Calculated properties

[GGA-PBE] monoclinic ordered Ta0.5Nb1.5CN (C2/m), +4.5% biaxial strain in the (100) plane: longest Nb–neighbour distance in the first coordination sphere = 2.328 Å, lattice strain Δd/d0 of the (100) planes = -3.548 %
[GGA-PBE] trigonal Ru4Pt intermetallic (P-3m1): electronic DOS in a window of about ±0.2 eV centered on the Fermi energy = 0.992 states/eV per atom
[r2SCAN+rVV10] monoclinic tungsten platinum selenide (WPtSe4) (P2/m): formation energy from the elements = -0.25 eV/atom
[GGA-PBEsol] SiGe (Imm2): average volume per atom = 21.3 Å³/atom
[PBE+D3(BJ)] rhombohedral Sb2STe2 (R3m): second-order elastic constant C13 = 27.77 GPa, second-order elastic constant C33 = 50.11 GPa, second-order elastic constant C44 = 35.82 GPa, polycrystalline Poisson's ratio ν (Hill average) = 0.247
[DFT-LDA] ordered In0.5Ga0.5S0.5Se0.5, nanosheet, +1.5% biaxial strain in its plane: average nearest-neighbour interatomic distance = 2.486 Å, thickness t measured between outermost atomic centres = 4.915 Å, shortest bond length from In to its first coordination sphere = 2.571 Å, longest In–neighbour distance in the first coordination sphere = 2.576 Å
[GGA-PBE] D023 hafnium trialuminide: average volume per atom = 17.2 Å³/atom
[r²SCAN] trigonal tungsten sulfide selenide (P-3m1): electron effective mass = 0.44 m_0
[HSE06@PBE] tetragonal ordered In0.5Al0.5N (I-42d): calculated Eg^dir = 2.493 eV [observed: In0.5Al0.5N (alloy, wurtzite, P63mc): optical gap 2.56 eV (film, sputtered on sapphire, degenerate n-type 10^20-10^21 cm-3, Burstein-Moss shifted)]
[r2SCAN+rVV10] orthorhombic PdPt2Ni2 intermetallic (Imm2), on the lattice of CoPt2Ni2: net magnetic moment μ = 0.55 Bohr magnetons per atom
[RPBE] Sn6GeSi9 (R3m): average volume per atom = 27.0 Å³/atom
[GGA-PBE] monoclinic cadmium metastannate (C2/m), +2.4% uniaxial strain along [010]: directionally averaged hole effective mass (harmonic mean) = 2.415 m_0, E_strained − E_unstrained = 4.064 meV per atom, axial stress under uniaxial loading (tensile positive) = 3.758 GPa
[PBE+U] monoclinic Fe3Si2O8 (P2_1/c): formation energy from the elements = -2.37 eV/atom
[rSCAN] hexagonal diamond (carbon), +2% biaxial strain in the (0001) plane, other dimensions held: directionally averaged hole effective mass (harmonic mean) = 0.416 m_0, E_strained − E_unstrained = 15.86 meV per atom, average of the two in-plane principal stresses (tension taken as positive) = 24.78 GPa [observed: unstrained C (diamond, Fd-3m): hole mass 1.1 m_e (300 K)]
[PET-MAD-S 1.6 (machine-learned potential)] tetragonal tungsten chromium oxide (WCrO6) (P42_12): softest optical mode frequency at q = 0 (negative if unstable) = -420.7 cm^-1
[MACE-MPA-0 (machine-learned potential)] carobbiite (potassium fluoride), +2.4% biaxial strain in the (001) plane: E_strained − E_unstrained = 4.593 meV per atom, average of the two in-plane principal stresses (tension taken as positive) = 1.444 GPa